Si(001)-(2×1):H with one Ga atom immediately below the reaction site, which is itself not part of the H coverage, reaction Si2H6(g) → SiH3* + SiH3* (dissociative adsorption) at the two atoms of one dimer (bare Si and bare Si), periodic surface cell, 2.36 nm²; transition-state theory on r2SCAN+rVV10 (remark: this method missed its lab check on barriers); log10 of the gas-surface reaction rate in s⁻¹ per free site at a reactant gas pressure of 1 Torr and 400 °C: 1.5; log10 of the gas-surface reaction rate in s⁻¹ per free site at a reactant gas pressure of 1 Torr and 600 °C: 1.7; log10 of the gas-surface reaction rate in s⁻¹ per free site at a reactant gas pressure of 1 Torr and 800 °C: 1.9; log10 of the gas-surface reaction rate in s⁻¹ per free site at a reactant gas pressure of 1 Torr and 1000 °C: 2.0; log10 k_ads→TS (k in s⁻¹) at 400 °C: 9.2; log10 k_ads→TS (k in s⁻¹) at 600 °C: 10.0
(110)-oriented germanium in which every top surface atom carries one H atom, etch step (*Ge)(*GeH)2GeH + HF(g) → (*Ge)(*GeH)GeHF + *GeH2 (HF breaking the Ge-Ge chain bond), supercell cross-section 1.36 nm²; transition-state theory on r2SCAN+rVV10 (remark: this method missed its lab check on barriers); log₁₀[r(1 Torr, 25 °C)/s⁻¹] for reaction from the gas phase (r per free site): -25.0; log₁₀[r(1 Torr, 250 °C)/s⁻¹] for reaction from the gas phase (r per free site): -12.9; log₁₀[r(1 Torr, 600 °C)/s⁻¹] for reaction from the gas phase (r per free site): -6.3; log10 of the elementary-step rate constant in s⁻¹ from the adsorbed state at T = 25 °C: -18.6
hydroxylated α-cristobalite SiO₂(101) with 4.9 single silanols per nm², reaction O-SiH(NMe2)2* + H → O-SiH(NMe2)(NMeCH2)* + H2 (hydrogen abstraction by a radical; following O-H* + SiH(NMe2)3 → O-SiH(NMe2)2* + HNMe2; the grafted Si is bonded to one O of the surface), periodic surface cell, 1.63 nm²; transition-state theory on ωB97M-V//r2SCAN+rVV10 with a CCSD(T) cluster correction (remark: not checked against measurements); log10 of the gas-surface reaction rate in s⁻¹ per free site at a reactant gas pressure of 1 Torr and 100 °C: 1.5; log10 of the gas-surface reaction rate in s⁻¹ per free site at a reactant gas pressure of 1 Torr and 200 °C: 2.3; log10 of the gas-surface reaction rate in s⁻¹ per free site at a reactant gas pressure of 1 Torr and 300 °C: 2.8; log10 of the gas-surface reaction rate in s⁻¹ per free site at a reactant gas pressure of 1 Torr and 400 °C: 3.2
fluorinated α-Al2O3(0001), with 10.2 F per nm², ligand transfer F* + SiCl4 → Cl* + SiFCl3, which hands Cl to a top Al atom (originally bonded to 2 O and 2 F), 1.37 nm² cell; transition-state theory on rev-vdW-DF2//r2SCAN+rVV10 (remark: r2SCAN+rVV10 missed its lab check on barriers; the starting site has a lower form); log10 of the rate of passing over the activation barrier in s⁻¹ per available site, gas reactant at 1 Torr, 150 °C: -2.7; log10 of the rate of passing over the activation barrier in s⁻¹ per available site, gas reactant at 1 Torr, 250 °C: -2.0; log10 of the rate of passing over the activation barrier in s⁻¹ per available site, gas reactant at 1 Torr, 350 °C: -1.5; log10 k_ads→TS (s⁻¹) at 150 °C, adsorbed state as reactant: 6.3; log10 k_ads→TS (s⁻¹) at 250 °C, adsorbed state as reactant: 7.4; log10 k_ads→TS (s⁻¹) at 350 °C, adsorbed state as reactant: 8.1
clean β-Si₃N₄(0001), etch step CF4(g) → CF2 (on 1 N) + 2 F (each on 1 Si) (CF4 breaking its C-F bond), 1.50 nm^2 surface supercell; transition-state theory on HSE06-D3(BJ)//r2SCAN+rVV10 (remark: not checked against measurements; the surface is metastable, as it has a lower form); log10 of the rate of passing over the activation barrier in s⁻¹ per available site, gas reactant at 1 Torr, 25 °C: -9.3; log10 of the rate of passing over the activation barrier in s⁻¹ per available site, gas reactant at 1 Torr, 250 °C: -4.1; log10 of the rate of passing over the activation barrier in s⁻¹ per available site, gas reactant at 1 Torr, 600 °C: -1.1; log10 k_ads→TS (s⁻¹) at 25 °C, adsorbed state as reactant: -2.2; log10 k_ads→TS (s⁻¹) at 250 °C, adsorbed state as reactant: 4.5; log10 k_ads→TS (s⁻¹) at 600 °C, adsorbed state as reactant: 8.2
4H-SiC(0001̄) covered with H, reaction SiCl2(g) + H* → SiHCl2* (insertion in a surface bond) at a surface C atom, periodic surface cell, 0.98 nm²; transition-state theory on r2SCAN+rVV10 (remark: not checked against measurements); log10 of the gas-surface reaction rate in s⁻¹ per free site at a reactant gas pressure of 1 Torr and 1100 °C: -2.9; log10 of the gas-surface reaction rate in s⁻¹ per free site at a reactant gas pressure of 1 Torr and 1350 °C: -2.0; log10 of the gas-surface reaction rate in s⁻¹ per free site at a reactant gas pressure of 1 Torr and 1600 °C: -1.3; log10 k_ads→TS (k in s⁻¹) at 1100 °C: 6.1
H-covered Si(110), reaction GeH4(g) + H* → GeH3* + H2(g) (exchange with a surface group; the molecule's Ge atom gives one of its own H atoms to the leaving group, and takes the surface's) at a surface Si atom, 1.25 nm² cell; transition-state theory on r2SCAN+rVV10 (remark: not checked against measurements); log10 of the gas-surface reaction rate in s⁻¹ per free site at a reactant gas pressure of 1 Torr and 400 °C: -9.2; log10 of the gas-surface reaction rate in s⁻¹ per free site at a reactant gas pressure of 1 Torr and 600 °C: -5.8; log10 of the gas-surface reaction rate in s⁻¹ per free site at a reactant gas pressure of 1 Torr and 800 °C: -3.6; log10 of the gas-surface reaction rate in s⁻¹ per free site at a reactant gas pressure of 1 Torr and 1000 °C: -2.1
slab of Si₀.₅Ge₀.₅(100) with OH and H bonded to the Si and Ge atoms of each dimer, respectively, on alternating sides of the row, etch step (*Ge)2(*GeH)Si(OH) + HBr(g) → (*Ge)2(*GeH)SiBr + H2O(g) (HBr replacing OH), reacting Si: initial d(Si-O) = 1.66 Å, d(Si-Ge) = 2.39, 2.39, 2.46 Å, 1.66 Å bond broken, 1.22 nm² supercell; transition-state theory on r2SCAN+rVV10 (remark: this method missed its lab check on barriers; one random arrangement of the alloy); log₁₀[r(1 Torr, 25 °C)/s⁻¹] for reaction from the gas phase (r per free site): -3.5; log₁₀[r(1 Torr, 250 °C)/s⁻¹] for reaction from the gas phase (r per free site): -1.1; log₁₀[r(1 Torr, 600 °C)/s⁻¹] for reaction from the gas phase (r per free site): 0.2; log10 of the elementary-step rate constant in s⁻¹ from the adsorbed state at T = 25 °C: -0.1; log10 of the elementary-step rate constant in s⁻¹ from the adsorbed state at T = 250 °C: 5.2; log10 of the elementary-step rate constant in s⁻¹ from the adsorbed state at T = 600 °C: 8.0
H-covered GaN(0001)-(2×2) surface with N adatoms, reaction H(g) + H* → H2(g) (abstraction by a radical) at a surface N adatom, periodic surface cell, 1.05 nm²; transition-state theory on RPBE//r2SCAN+rVV10 (remark: r2SCAN+rVV10 missed its lab check on barriers); log10 of the gas-surface reaction rate in s⁻¹ per free site at a reactant gas pressure of 1 Torr and 700 °C: 4.4; log10 of the gas-surface reaction rate in s⁻¹ per free site at a reactant gas pressure of 1 Torr and 900 °C: 4.7; log10 of the gas-surface reaction rate in s⁻¹ per free site at a reactant gas pressure of 1 Torr and 1100 °C: 4.9
H/AlN(0001), reaction GaCl3(g) + H* → GaCl2* + HCl(g) (exchange with a surface group; the molecule's Cl atom bonds to the surface group's H atom, and the rest of the molecule stays on the surface) at a surface Al atom, H coverage of 3/4 monolayer, surface supercell of 1.00 nm²; transition-state theory on RPBE//r2SCAN+rVV10 (remark: not checked against measurements); log10 of the gas-surface reaction rate in s⁻¹ per free site at a reactant gas pressure of 1 Torr and 1100 °C: -0.4; log10 of the gas-surface reaction rate in s⁻¹ per free site at a reactant gas pressure of 1 Torr and 1350 °C: 0.1; log10 of the gas-surface reaction rate in s⁻¹ per free site at a reactant gas pressure of 1 Torr and 1600 °C: 0.4; log10 k_ads→TS (k in s⁻¹) at 1100 °C: 7.7; log10 k_ads→TS (k in s⁻¹) at 1350 °C: 8.6; log10 k_ads→TS (k in s⁻¹) at 1600 °C: 9.3
bare silicon (001) wafer surface, 2×1 reconstructed, reaction PH3(g) → PH2* + H* (dissociative adsorption; PH2 goes to the Si atom and H to the As atom) at the two atoms of one dimer (bare Si and bare As), periodic surface cell, 2.36 nm²; transition-state theory on r2SCAN+rVV10 (remark: this method missed its lab check on barriers; a higher saddle may lie on the way); log10 of the gas-surface reaction rate in s⁻¹ per free site at a reactant gas pressure of 1 Torr and 400 °C: 2.0; log10 of the gas-surface reaction rate in s⁻¹ per free site at a reactant gas pressure of 1 Torr and 600 °C: 2.1; log10 of the gas-surface reaction rate in s⁻¹ per free site at a reactant gas pressure of 1 Torr and 800 °C: 2.3; log10 of the gas-surface reaction rate in s⁻¹ per free site at a reactant gas pressure of 1 Torr and 1000 °C: 2.4
amorphous HfO₂ at zero adsorbate coverage, etch step CF3I(g) → CF3 (on 1 Hf and 1 O) + I (on 1 Hf) (CF3I breaking its C-I bond), 1.19 nm^2 surface supercell; transition-state theory on r2SCAN+rVV10 (remark: not checked against measurements; one patch of a glass that a learned potential made); log10 of the rate of passing over the activation barrier in s⁻¹ per available site, gas reactant at 1 Torr, 250 °C: -7.2; log10 of the rate of passing over the activation barrier in s⁻¹ per available site, gas reactant at 1 Torr, 600 °C: -3.6; log10 k_ads→TS (s⁻¹) at 25 °C, adsorbed state as reactant: -17.0; log10 k_ads→TS (s⁻¹) at 250 °C, adsorbed state as reactant: -4.4; log10 k_ads→TS (s⁻¹) at 600 °C, adsorbed state as reactant: 2.4